Simulation summary

SrNi2P2(100) surface in I4/mmm, film thickness 3.9 Å by GGA-PBEsol → surface energy 1.06 J/m²
TaRh2Ni in I4/mmm, (100) surface, 7.7 Å film by r²SCAN → N(E) within ~0.2 eV of EF 0.850 states/eV per atom
PtGe2, (110)-oriented slab, approximately 11 Å thick, with Ni on the outermost Pt sites by GGA-PBEsol → work function φ 4.69 eV
ZrIn2Al in I4/mmm, substitutional Ga impurity at the Al site, on 1 of 9 sublattice sites by r²SCAN → N(E) within ~0.4 eV of EF 0.319 states/eV per atom
Sc4Mo4B3C3 in P-1 by HSE → volume 13.4 Å3/atom
LaCN2F(100) surface in Cmcm, film thickness 3.8 Å by HSE (remark: doubtful) → computed min. direct gap 4.393 eV
Sr2Pt3AgAl4 in P-4m2, neutral vacant Al site (site 2 of 3), pure-element reservoirs, 30-atom supercell by PET-MAD-S 1.6 (machine-learned potential) → E_f 2.11 eV
Sr2NiPoO6 in C2/m, neutral vacant O site (5-fold site), 30-atom simulation cell by LDA → computed energy gap between occupied and unoccupied states 0.086 eV